DFT results

We ran rev-vdW-DF2 on tin cluster (n = 4) on a monolayer WS₂ support (lowest total energy among the structures sampled, no cluster-surface reaction) (remark: the same calculation in r2SCAN+rVV10 missed its lab check; a cluster changed between flat and heaped in this method; the flat form isn't level) and found that its energy gain per atom on clustering of isolated adatoms (positive if clustering is favourable) is 1.48 eV, its E_detach (one atom to an isolated adatom) is 2.32 eV and its splitting energy into 2-atom + 2-atom adsorbed clusters is 2.37 eV. We ran GGA-PBEsol on a 5-atom Mn cluster on bare β-Si3N4(0001) (lowest form found, unreacted with the surface) (remark: the same calculation in r2SCAN+rVV10 missed its lab check; the surface is metastable, as it has a lower form) and found that its energy gain per atom on clustering of isolated adatoms (positive if clustering is favourable) is -0.54 eV, its Eb = (E_slab + n E_atom − E_cluster/slab)/n is 4.24 eV and its splitting energy into 3-atom + 2-atom adsorbed clusters is -0.64 eV. When Cu_3/m-HfO₂(1̄11) with 2.3 terminal OH/nm² and 2.3 bridging OH/nm² (lowest total energy among the structures sampled, no cluster-surface reaction) is calculated with r2SCAN+rVV10 (remark: this method missed its lab check), the energy gain per atom on clustering of isolated adatoms (positive if clustering is favourable) is 0.94 eV and the E_detach (one atom to an isolated adatom) is 0.89 eV. We ran RPBE on Zn_3 on clean TiC(100) (lowest total energy among the structures sampled, no cluster-surface reaction) (remark: the same calculation in r2SCAN+rVV10 missed its lab check) and found that its energy gain per atom on clustering of isolated adatoms (positive if clustering is favourable) is 0.28 eV, its E_detach (one atom to an isolated adatom) is 0.69 eV, its per-atom energy with the bulk metal as zero is 0.42 eV and its Eb = (E_slab + n E_atom − E_cluster/slab)/n is 0.32 eV. We ran HSE06+D3(BJ)//r2SCAN+rVV10 on manganese cluster (n = 4) on a monolayer MoTe₂ support (lowest total energy among the structures sampled, no cluster-surface reaction) (remark: the same calculation in r2SCAN+rVV10 missed its lab check; an atom lies within the surface; includes the cost of raising sunken adatoms to the surface; rests on an intact structure that is metastable against reacting with the surface) and found that its energy gain per atom on clustering of isolated adatoms (positive if clustering is favourable) is -0.32 eV. When a supported Fe_4 cluster on 1L PtSe₂ (1T polytype) (lowest total energy among the structures sampled, no cluster-surface reaction) is calculated with GGA-PBEsol (remark: the same calculation in r2SCAN+rVV10 missed its lab check; rests on an intact structure that is metastable against reacting with the surface), the energy gain per atom on clustering of isolated adatoms (positive if clustering is favourable) is 0.77 eV, the E_detach (one atom to an isolated adatom) is 1.37 eV, the per-atom energy with the bulk metal as zero is 2.06 eV and the Eb = (E_slab + n E_atom − E_cluster/slab)/n is 3.59 eV. When Rh_4 cluster on α-cristobalite SiO₂(101) with 4.9 single silanols per nm² (lowest total energy among the structures sampled, no cluster-surface reaction) is calculated with r2SCAN+rVV10 (remark: this method missed its lab check; may include a change of the surface itself; the intact adatom is only metastable; rests on an intact structure that is metastable against reacting with the surface), the energy gain per atom on clustering of isolated adatoms (positive if clustering is favourable) is 1.52 eV and the E_detach (one atom to an isolated adatom) is 2.44 eV. When a 6-atom Nb cluster on Ti(0001) (lowest form found, unreacted with the surface) is calculated with r2SCAN+rVV10 (remark: this method missed its lab check; the slab's magnetism may be an artefact), the energy gain per atom on clustering of isolated adatoms (positive if clustering is favourable) is 0.75 eV, the E_detach (one atom to an isolated adatom) is 1.05 eV, the per-atom energy with the bulk metal as zero is 0.82 eV, the Eb = (E_slab + n E_atom − E_cluster/slab)/n is 5.94 eV, the splitting energy into 4-atom + 2-atom adsorbed clusters is 1.05 eV and the splitting energy into 3-atom + 3-atom adsorbed clusters is 1.01 eV.